Calculated properties

## cleavage of the Si–O bond by aqueous F⁻ in the Si(OH)F₂-OSiH₃ cluster model of SiO₂, no further explicit waters, etchant at 1 mol/L, associative path
ωB97M-V/C-PCM//B3LYP-D4 results
remark: this method missed its lab check; with so few waters the separated reactants lie too high, so the etchant seems too reactive
free energy of the pre-reaction complex with respect to the isolated reactants at 25 °C: -59.5 kJ mol⁻¹
activation free energy ΔG‡ from the isolated reactants to TS1 at 25 °C (H transfer with formation of the Si-F bond): -33.2 kJ mol⁻¹
relative Gibbs energy of the intermediate adduct (25 °C, separated reactants taken as zero): -93.8 kJ mol⁻¹
free-energy change from the separated reactants to the second transition state (Si–O bond scission accompanied by hydrogen transfer) at 25 °C: 0.9 kJ mol⁻¹
ΔG of the product complex vs. separated reactants (25 °C): -45.9 kJ mol⁻¹

## the aqueous cleavage of the Si-O bond of Si(OSiH3)2(NH2)-OSiH3 (a cluster model of silicon oxynitride) by F⁻, 3 further explicit waters, etchant at 1 mol/L, associative path
PBE0-D3(BJ)/SMD//B3LYP-D4 results
remark: this method missed its lab check
free energy of the pre-reaction complex with respect to the isolated reactants at 25 °C: 40.4 kJ mol⁻¹
relative Gibbs energy of the intermediate adduct (25 °C, separated reactants taken as zero): 33.3 kJ mol⁻¹
free energy of the second transition state (Si–O bond breaking) relative to the isolated reactants at 25 °C: 75.9 kJ mol⁻¹
ΔG of the product complex vs. separated reactants (25 °C): 10.3 kJ mol⁻¹

## HF-induced Ge–O bond rupture in the germanium model cluster GeH₂(GeH₃)–OH in aqueous media, explicit solvation by 3 further H2O, 1 mol dm⁻³ etchant, by an associative mechanism
ωB97M-V/C-PCM//B3LYP-D4 results
remark: this method missed its lab check
free energy of the pre-reaction complex with respect to the isolated reactants at 25 °C: 19.9 kJ mol⁻¹
relative Gibbs free energy of TS1 (Ge-F bond forming and 4 H transfers, 25 °C, separated reactants set to zero): 72.8 kJ mol⁻¹
relative Gibbs energy of the intermediate adduct (25 °C, separated reactants taken as zero): 5.4 kJ mol⁻¹
ΔG of the product complex vs. separated reactants (25 °C): 4.4 kJ mol⁻¹

## hydrolysis of the Si–C bond of SiF₃-CH₃ (a low-k organosilicate cluster model) in aqueous solution, associative pathway in pure water, 2 extra explicit H2O
r2SCAN-D4/SMD//B3LYP-D4 results
remark: this method missed its lab check
free energy of the pre-reaction complex with respect to the isolated reactants at 25 °C: 23.6 kJ mol⁻¹
ΔG_TS1 relative to the sum of the isolated reactants (Si–O bond making, T = 25 °C): 29.0 kJ mol⁻¹
G(first intermediate, adduct) − G(separated reactants) at 25 °C: 23.0 kJ mol⁻¹
ΔG of TS2 vs. separated reactants (H transfer, 25 °C): 42.7 kJ mol⁻¹
Gibbs free energy of the second intermediate (adduct) relative to the separated reactants at 25 °C: 35.6 kJ mol⁻¹
Gibbs energy of the third transition state relative to the separated reactants (Si-C breaks and 2 H transfers, 25 °C): 134.9 kJ/mol

## H₂F₃⁻-mediated Si–N bond breaking in the Si(NH₂)₃-N(SiH₃)₂ cluster model of silicon nitride in water, explicit solvation by 3 further H2O, 1 mol dm⁻³ etchant, by an associative mechanism
ωB97M-V/C-PCM//B3LYP-D4 results
remark: this method missed its lab check
free energy of the pre-reaction complex with respect to the isolated reactants at 25 °C: 15.8 kJ mol⁻¹
ΔG_TS1 relative to the sum of the isolated reactants (Si–F bond making, T = 25 °C): 40.3 kJ mol⁻¹
G(first intermediate, adduct) − G(separated reactants) at 25 °C: -19.4 kJ mol⁻¹
Gibbs free energy of the second intermediate (adduct) relative to the separated reactants at 25 °C: 29.8 kJ mol⁻¹
free energy of the third transition state (Si-N bond breaking) with respect to the isolated reactants at 25 °C: 35.2 kJ mol⁻¹
ΔG of the product complex vs. separated reactants (25 °C): -60.2 kJ mol⁻¹

## the aqueous cleavage of the Si-O bond of Si(NH2)3-OSiH3 (a cluster model of silicon oxynitride) by HF with H3O⁺, 3 further explicit waters, etchant at 1 mol/L, its parts already together, associative path
ωB97M-V/SMD//B3LYP-D4 results
remark: this method missed its lab check
free energy of the pre-reaction complex with respect to the isolated reactants at 25 °C: -33.6 kJ mol⁻¹
relative Gibbs free energy of TS1 (Si-F bond forming and 2 H transfers, 25 °C, separated reactants set to zero): -21.0 kJ mol⁻¹
G(first intermediate, adduct) − G(separated reactants) at 25 °C: -65.1 kJ mol⁻¹
Gibbs free energy of the second intermediate (adduct) relative to the separated reactants at 25 °C: -113.1 kJ mol⁻¹
G(TS3, Si-O forming) − G(separated reactants) at 25 °C: -79.4 kJ mol⁻¹
Int3 adduct free energy vs. free reactants (25 °C): -106.9 kJ mol⁻¹

## Si-Si cleavage reaction between F⁻(aq) and the SiF₃-SiH₃ cluster model of silicon, explicit solvation by 3 further H2O, 1 mol dm⁻³ etchant, by an associative mechanism
ωB97M-V/SMD//B3LYP-D4 results
remark: this method missed its lab check
free energy of the pre-reaction complex with respect to the isolated reactants at 25 °C: 40.4 kJ mol⁻¹
G(first intermediate, adduct) − G(separated reactants) at 25 °C: -23.2 kJ mol⁻¹
free energy of the second transition state (formation of the Si–O bond) relative to the isolated reactants at 25 °C: -5.6 kJ mol⁻¹
Gibbs free energy of the second intermediate (adduct) relative to the separated reactants at 25 °C: -11.5 kJ mol⁻¹
Gibbs energy of the third transition state relative to the separated reactants (Si-Si breaks and 2 H transfers, 25 °C): 51.2 kJ/mol
ΔG of the product complex vs. separated reactants (25 °C): -141.0 kJ mol⁻¹

## the aqueous cleavage of the Si-O bond of Si(OSiH3)2(CH3)-OSiH3 (a cluster model of a low-k organosilicate) by acetic acid, 3 further explicit waters, etchant at 1 mol/L, direct path with no adduct
r2SCAN-D4/SMD//B3LYP-D4 results
remark: this method missed its lab check
free energy of the pre-reaction complex with respect to the isolated reactants at 25 °C: 28.5 kJ mol⁻¹
ΔG‡ relative to separated reactants (Si-O forming, Si-O breaking, 4 H transfers, 25 °C): 85.8 kJ mol⁻¹
ΔG of the product complex vs. separated reactants (25 °C): 54.2 kJ mol⁻¹

## aqueous-phase Si–H scission by HF₂⁻ in the SiH(SiH₃)₂-H cluster model of Si, explicit solvation by 6 further H2O, 1 mol dm⁻³ etchant, by an associative mechanism
ωB97M-V/C-PCM//B3LYP-D4 results
remark: this method missed its lab check
free energy of the pre-reaction complex with respect to the isolated reactants at 25 °C: 37.4 kJ mol⁻¹
ΔG_TS1 relative to the sum of the isolated reactants (Si–F bond making, T = 25 °C): 82.9 kJ mol⁻¹
relative Gibbs energy of the intermediate adduct (25 °C, separated reactants taken as zero): 70.8 kJ mol⁻¹
Gibbs free energy of TS2 (Si–H bond cleavage with H transfer) relative to the separated reactants at 25 °C: 87.0 kJ mol⁻¹
ΔG of the product complex vs. separated reactants (25 °C): -39.0 kJ mol⁻¹

## the aqueous cleavage of the Si-O bond of Si(OSiH3)(OH)2-OSiH3 (a cluster model of SiO2) by H3PO4, 3 further explicit waters, etchant at 1 mol/L, associative path
PBE0-D3(BJ)/SMD//B3LYP-D4 results
remark: this method missed its lab check
free energy of the pre-reaction complex with respect to the isolated reactants at 25 °C: 15.2 kJ mol⁻¹
G(first intermediate, adduct) − G(separated reactants) at 25 °C: 48.7 kJ mol⁻¹
ΔG of TS2 vs. separated reactants (H transfer, 25 °C): 62.7 kJ mol⁻¹
Gibbs free energy of the second intermediate (adduct) relative to the separated reactants at 25 °C: 63.9 kJ mol⁻¹
ΔG of the product complex vs. separated reactants (25 °C): 18.1 kJ mol⁻¹

## aqueous cleavage of the Si-O bond of Si(OSi(OH)3)2F-OSi(OH)3 (a cluster model of SiO2) by HF, explicit solvation by 3 further H2O, 1 mol dm⁻³ etchant, by an associative mechanism
LC-ωPBE-D3(BJ)/SMD//B3LYP-D4 results
remark: this method missed its lab check
free energy of the pre-reaction complex with respect to the isolated reactants at 25 °C: 11.8 kJ mol⁻¹
activation free energy ΔG‡ from the isolated reactants to TS1 at 25 °C (H transfer with formation of the Si-F bond): 55.3 kJ mol⁻¹
G(first intermediate, adduct) − G(separated reactants) at 25 °C: 36.1 kJ mol⁻¹
ΔG of TS2 vs. separated reactants (H transfer, 25 °C): 46.1 kJ mol⁻¹
Gibbs free energy of the second intermediate (adduct) relative to the separated reactants at 25 °C: 44.8 kJ mol⁻¹
free energy of the third transition state (Si-O bond breaking) with respect to the isolated reactants at 25 °C: 47.7 kJ mol⁻¹

## aqueous cleavage of the Si-O bond of Si(CH3)3-OSi(OH)3 (a cluster model of a silylated oxide or low-k film) by HF, explicit solvation by 3 further H2O, 1 mol dm⁻³ etchant, by an associative mechanism
ωB97M-V/SMD//B3LYP-D4 results
remark: this method missed its lab check
free energy of the pre-reaction complex with respect to the isolated reactants at 25 °C: 19.6 kJ mol⁻¹
relative Gibbs energy of the intermediate adduct (25 °C, separated reactants taken as zero): 112.3 kJ mol⁻¹
ΔG of the product complex vs. separated reactants (25 °C): 12.6 kJ mol⁻¹